Formula & Symmetry & Theory & Theoretical band gap [eV] \\
\hline
Sn2MoZrS4Se4 & P3m1 & DFT-HSE06 & 0.0 \\